| crystal | symmetry | system | method | remark | result |
|---|---|---|---|---|---|
| titanium boride Ti3B4 | #71 | (011) top surface, current along [100], single crystal with fully diffuse surfaces | r²SCAN + a Boltzmann size-effect model | not checked against measurements; its bulk resistivity comes from a calculation that missed its lab check | thin-film resistivity at 295 K (5 nm thick) 14.1 μΩ cm; thin-film resistivity at 295 K (10 nm thick) 11.3 μΩ cm; thin-film resistivity at 295 K (20 nm thick) 9.68 μΩ cm |
| CrB-type yttrium monosilicide | - | (100) top surface, current along [001], single crystal with fully diffuse surfaces | r²SCAN + a Boltzmann size-effect model | not checked against measurements; its bulk resistivity comes from a calculation that missed its lab check | thin-film resistivity at 295 K (5 nm thick) 14.8 μΩ cm; thin-film resistivity at 295 K (10 nm thick) 13.2 μΩ cm; thin-film resistivity at 295 K (20 nm thick) 12.4 μΩ cm |
| Cu-Au-Sn compound CuAuSn | #139 | (111) top surface, current along [1-10], single crystal with fully diffuse surfaces | r²SCAN + a Boltzmann size-effect model | not checked against measurements; its bulk resistivity comes from a calculation that missed its lab check | thin-film resistivity at 295 K (5 nm thick) 17.2 μΩ cm; thin-film resistivity at 295 K (10 nm thick) 13.1 μΩ cm; thin-film resistivity at 295 K (20 nm thick) 11.0 μΩ cm |
| calcium copper germanide CaCu2Ge2 | #139 | (100) top surface, current in that plane and perpendicular to [010], single crystal with fully diffuse surfaces | r²SCAN + a Boltzmann size-effect model | not checked against measurements; its bulk resistivity comes from a calculation that missed its lab check | thin-film resistivity at 295 K (5 nm thick) 14.0 μΩ cm; thin-film resistivity at 295 K (10 nm thick) 10.8 μΩ cm; thin-film resistivity at 295 K (20 nm thick) 9.06 μΩ cm |
| In | I4/mmm | averaged over orientations, single crystal with fully diffuse surfaces | RPBE + a Boltzmann size-effect model | - | thin-film resistivity at 295 K (5 nm thick) 19.1 μΩ cm; thin-film resistivity at 295 K (10 nm thick) 15.2 μΩ cm; thin-film resistivity at 295 K (20 nm thick) 13.1 μΩ cm; thin-film resistivity at 295 K (50 nm thick) 12.0 μΩ cm |
| o-ScRuSi | - | (100) top surface, current along [010], single crystal with fully diffuse surfaces | r²SCAN + a Boltzmann size-effect model | not checked against measurements; its bulk resistivity comes from a calculation that missed its lab check | thin-film resistivity at 295 K (5 nm thick) 51.3 μΩ cm; thin-film resistivity at 295 K (10 nm thick) 47.9 μΩ cm; thin-film resistivity at 295 K (20 nm thick) 46.4 μΩ cm |
| Ni3Sn | P63/mmc | (10-11) top surface, current in that plane and perpendicular to [-12-10], single crystal with fully diffuse surfaces | r²SCAN + a Boltzmann size-effect model | not checked against measurements; its bulk resistivity comes from a calculation that missed its lab check | thin-film resistivity at 295 K (5 nm thick) 25.9 μΩ cm; thin-film resistivity at 295 K (10 nm thick) 19.6 μΩ cm; thin-film resistivity at 295 K (20 nm thick) 16.0 μΩ cm |
| nickel monosilicide | #59 | averaged over orientations, single crystal with fully diffuse surfaces, with the a axis shorter than b | r²SCAN + a Boltzmann size-effect model | not checked against measurements; its bulk resistivity comes from a calculation that missed its lab check | thin-film resistivity at 295 K (5 nm thick) 22.6 μΩ cm; thin-film resistivity at 295 K (10 nm thick) 16.5 μΩ cm; thin-film resistivity at 295 K (20 nm thick) 13.0 μΩ cm; thin-film resistivity at 295 K (50 nm thick) 10.9 μΩ cm |
| PtIn2 | Fm-3m | (110) top surface, current in that plane and perpendicular to [1-10], single crystal with fully diffuse surfaces | r²SCAN + a Boltzmann size-effect model | not checked against measurements; its bulk resistivity comes from a calculation that missed its lab check | thin-film resistivity at 295 K (5 nm thick) 12.4 μΩ cm; thin-film resistivity at 295 K (10 nm thick) 9.49 μΩ cm; thin-film resistivity at 295 K (20 nm thick) 7.75 μΩ cm |
| yttrium rhodium silicide YRh2Si2 | #139 | averaged over orientations, single crystal with fully diffuse surfaces | r²SCAN+SOC + a Boltzmann size-effect model | not checked against measurements; its bulk resistivity comes from a calculation that missed its lab check | thin-film resistivity at 295 K (5 nm thick) 39.3 μΩ cm; thin-film resistivity at 295 K (10 nm thick) 30.5 μΩ cm; thin-film resistivity at 295 K (20 nm thick) 25.8 μΩ cm; thin-film resistivity at 295 K (50 nm thick) 23.0 μΩ cm |
| Cu-Hf-In compound Cu2HfIn | #225 | (110) top surface, current along [1-10], single crystal with fully diffuse surfaces | r²SCAN + a Boltzmann size-effect model | not checked against measurements; its bulk resistivity comes from a calculation that missed its lab check | thin-film resistivity at 295 K (5 nm thick) 26.6 μΩ cm; thin-film resistivity at 295 K (10 nm thick) 19.8 μΩ cm; thin-film resistivity at 295 K (20 nm thick) 16.1 μΩ cm |
| CrB-type ZrAl | #63 | (111) top surface, current in that plane and perpendicular to [10-1], single crystal with fully diffuse surfaces | r²SCAN + a Boltzmann size-effect model | not checked against measurements; its bulk resistivity comes from a calculation that missed its lab check | thin-film resistivity at 295 K (5 nm thick) 74.9 μΩ cm; thin-film resistivity at 295 K (10 nm thick) 61.2 μΩ cm; thin-film resistivity at 295 K (20 nm thick) 54.5 μΩ cm |
| nickel antimonide Ni3Sb | #59 | averaged over orientations, single crystal with fully diffuse surfaces, with the a axis shorter than b | r²SCAN+SOC + a Boltzmann size-effect model | not checked against measurements; its bulk resistivity comes from a calculation that missed its lab check | thin-film resistivity at 295 K (5 nm thick) 21.4 μΩ cm; thin-film resistivity at 295 K (10 nm thick) 16.8 μΩ cm; thin-film resistivity at 295 K (20 nm thick) 14.4 μΩ cm; thin-film resistivity at 295 K (50 nm thick) 13.1 μΩ cm |
| Cu2Cd Laves phase | #194 | averaged over orientations, single crystal with fully diffuse surfaces | RPBE + a Boltzmann size-effect model | not checked against measurements; its bulk resistivity comes from a calculation that missed its lab check | thin-film resistivity at 295 K (5 nm thick) 16.5 μΩ cm; thin-film resistivity at 295 K (10 nm thick) 12.1 μΩ cm; thin-film resistivity at 295 K (20 nm thick) 9.68 μΩ cm; thin-film resistivity at 295 K (50 nm thick) 8.18 μΩ cm |
| orthorhombic molybdenum monoboride | - | averaged over orientations, single crystal with fully diffuse surfaces | RPBE + a Boltzmann size-effect model | not checked against measurements; its bulk resistivity comes from a calculation that missed its lab check | thin-film resistivity at 295 K (5 nm thick) 22.0 μΩ cm; thin-film resistivity at 295 K (10 nm thick) 18.1 μΩ cm; thin-film resistivity at 295 K (20 nm thick) 16.1 μΩ cm; thin-film resistivity at 295 K (50 nm thick) 15.0 μΩ cm |
| Ca-Cu-In compound CaCu4In | #216 | (111) top surface, current in that plane and perpendicular to [10-1], single crystal with fully diffuse surfaces | r²SCAN + a Boltzmann size-effect model | not checked against measurements; its bulk resistivity comes from a calculation that missed its lab check | thin-film resistivity at 295 K (5 nm thick) 27.2 μΩ cm; thin-film resistivity at 295 K (10 nm thick) 20.6 μΩ cm; thin-film resistivity at 295 K (20 nm thick) 17.3 μΩ cm |